{"formula": "Zn2Fe7O12", "sg": "Cm", "xc": "r²SCAN+U", "atomic volume [Å^3/atom]": 11}
{"formula": "intermetallic Co2NiPt", "sg": "No. 40", "xc": "r2SCAN meta-GGA", "K0 [GPa]": 228}
{"formula": "monoclinic CuO", "sg": "C2/c", "xc": "HSE06 hybrid DFT", "formation energy per atom [eV per atom]": -0.7, "measured": "formation enthalpy = -0.804 eV/atom (298 K)"}
{"formula": "lead titanium nitride (PbTi11N11)", "sg": "No. 129", "case": "spin-restricted", "xc": "r2SCAN meta-GGA", "volumetric mass density [g/cc]": 5.93, "atomisation energy per atom [eV per atom]": 6.44, "D(EF) [per eV per atom]": 0.415}
{"formula": "barium zirconium niobium selenide (BaZrNbSe5)", "sg": "No. 12", "xc": "r²SCAN+rVV10", "remark": "the magnetic order is undecided", "largest atomic magnetic moment [μB]": 0.24, "volume magnetization μ0M [T]": 0.01, "absolute DOS spin polarization at EF [%]": 25, "min(E_non-FM) − EFM [meV per magnetic atom]": 3}
{"formula": "Al2 Co3 Fe1 Hf1 Mo1", "sg": "No. 25", "xc": "r2SCAN meta-GGA", "largest atomic magnetic moment [μB]": 1.54, "volume magnetization μ0M [T]": 0.00, "absolute DOS spin polarization at EF [%]": 0.00, "min(E_non-FM) − EFM [meV per magnetic atom]": -40.2}
{"formula": "cobalt nickel boride (Co2Ni4B)", "sg": "No. 12", "xc": "r2SCAN meta-GGA", "formation energy per atom [eV per atom]": -0.1}
{"formula": "GeW2O6", "sg": "Pm", "xc": "r2SCAN meta-GGA", "atomic volume [Å^3/atom]": 15}
{"formula": "intermetallic Ni2Pd5Cu4Au", "sg": "No. 123", "case": "double counting: fixed, bands: pbesol, kelvin: 600", "xc": "PBEsol+DMFT at 600 K with a fixed double counting, paramagnetic", "paramagnetic DMFT band gap [eV]": 0.0}
{"formula": "CuHgPCl", "sg": "P-1", "xc": "r²SCAN+rVV10", "volumetric mass density [g/cc]": 6.71, "energy above the convex hull of competing phases [meV/atom]": 38, "atomisation energy per atom [eV per atom]": 2.84, "D(EF) [per eV per atom]": 0.16}
{"formula": "ZrV2S5", "sg": "P21/m", "xc": "r²SCAN+rVV10", "volumetric mass density [g/cc]": 3.78, "energy above the convex hull of competing phases [meV/atom]": 56, "atomisation energy per atom [eV per atom]": 5.31, "D(EF) [per eV per atom]": 0.25}
{"formula": "iridium manganese silicide (Ir2MnSi)", "sg": "No. 139", "xc": "r2SCAN meta-GGA", "atomic volume [Å^3/atom]": 13}
{"formula": "chalcopyrite LiInSe2", "xc": "HSE06 hybrid DFT", "formation energy per atom [eV per atom]": -1.0}
{"formula": "copper vanadium oxide (Cu3VO3)", "sg": "No. 12", "xc": "r²SCAN+U", "remark": "the magnetic order is undecided", "largest atomic magnetic moment [μB]": 0.84, "volume magnetization μ0M [T]": 0.14, "absolute DOS spin polarization at EF [%]": 73, "min(E_non-FM) − EFM [meV per magnetic atom]": 0.0}
{"formula": "Cs4RbAu4", "sg": "I4/m", "xc": "r2SCAN meta-GGA", "formation energy per atom [eV per atom]": -0.3}
{"formula": "Bi6 Po2 Se3 Te4", "sg": "No. 12", "xc": "rev-vdW-DF2", "volumetric mass density [g/cc]": 8.04, "energy above the convex hull of competing phases [meV/atom]": -3, "D(EF) [per eV per atom]": 0.00}